Calculated properties

According to HSE, the NV center in carbon (space group No. 227) (charge 0, spin 1/2, about Cs symmetry, nucleus: C with 4 C at 1.53 to 1.55 Å, 2.42 Å from the atom with the most spin, mean of 2 alike, the lower in isotropic coupling's size of 2 such) (remark: may be spin-contaminated) has a smallest-magnitude principal value of the ¹³C hyperfine tensor of 28.0 MHz, a middle principal component of the carbon-13 HFC tensor (ordered by magnitude) of 28.3 MHz, a principal ¹³C hyperfine coupling constant of largest magnitude of 42.8 MHz and a core-polarization contribution to the ¹³C isotropic hyperfine coupling constant of -4.62 MHz.

According to HSE, Au at the Si position in 3C-silicon carbide (3C polytype, charge -1, spin 1, about C3v symmetry, nucleus: C with 3 Si at 1.83 to 1.85 Å and 1 Au at 2.14 Å, 2.14 Å from the atom with the most spin, mean of 3 alike) (remark: the ground state is unsure) has a smallest-magnitude principal value of the ¹³C hyperfine tensor of 3.12 MHz, a middle principal component of the carbon-13 HFC tensor (ordered by magnitude) of 5.95 MHz, a principal ¹³C hyperfine coupling constant of largest magnitude of 48.0 MHz and a core-polarization contribution to the ¹³C isotropic hyperfine coupling constant of -18.2 MHz.